Calculated properties

aqueous conversion of [Mn(H2PO4)2(H2O)4] (octahedral, sextet, ligand bound by 2 phosphoryl O, protonated at phosphoryl O ×4) to [Mn(H2PO4)2(H2O)3] (trigonal bipyramidal, sextet, ligand bound by 2 phosphoryl O, protonated at phosphoryl O ×4), balanced by liquid water; ligand, in any protonation state: phosphate by r2SCAN-D4/SMD//B3LYP-D4 with no outer waters (remark: not checked against measurements) -> standard Gibbs energy change at 25 °C 17.0 kJ/mol
aqueous conversion of [Pb(C2H7NO)2(H2O)]²⁺ (roughly square pyramidal, singlet, ligand bound by 2 alcohol OH and 2 amine N, protonated at coordinated alcohol O ×2) to [Pb(C2H7NO)2]²⁺ (seesaw, singlet, ligand bound by 2 alcohol OH and 2 amine N, protonated at coordinated alcohol O ×2), balanced by liquid water; ligand, in any protonation state: ethanolamine by LC-ωPBE-D3(BJ)/SMD//B3LYP-D4 with no outer waters (remark: not checked against measurements) -> standard Gibbs energy change at 25 °C -6.6 kJ/mol
aqueous conversion of [Co(CH2N5)2(OH)(H2O)]⁻ (tetrahedral, quartet, ligand bound by 2 ring N) to [Co(CH2N5)2(OH)(H2O)3]⁻ (octahedral, quartet, ligand bound by 2 ring N), balanced by liquid water; ligand, in any protonation state: 5-aminotetrazolate by ωB97M-V/SMD//B3LYP-D4 with 12 explicit outer waters and a learned potential's vibrations (remark: not checked against measurements; unsure by about 10 kJ/mol) -> standard Gibbs energy change at 25 °C 2.0 kJ/mol
aqueous conversion of [Zr(C6H4NO2)(OH)(H2O)5]²⁺ (dodecahedral, singlet, ligand bound by 1 carboxyl O and 1 ring N) to [Zr(C6H5NO2)(OH)2(H2O)4]²⁺ (capped octahedral, singlet, ligand bound by 1 carboxyl O, protonated at ring N), balanced by liquid water; ligand, in any protonation state: picolinate by LC-ωPBE-D3(BJ)/SMD//B3LYP-D4 with no outer waters (remark: not checked against measurements) -> standard Gibbs energy change at 25 °C 15.2 kJ/mol
aqueous conversion of [Zr(C4H2O4)(OH)2(H2O)2] (octahedral, singlet, ligand bound by 2 carboxyl O) to [Zr(C4H3O4)(OH)3(H2O)2] (octahedral, singlet, ligand bound by 1 carboxyl O, protonated at carboxyl O), balanced by liquid water; ligand, in any protonation state: maleate by ωB97M-V/SMD//B3LYP-D4 with 12 explicit outer waters and a learned potential's vibrations (remark: not checked against measurements; unsure by about 10 kJ/mol) -> standard Gibbs energy change at 25 °C 45.0 kJ/mol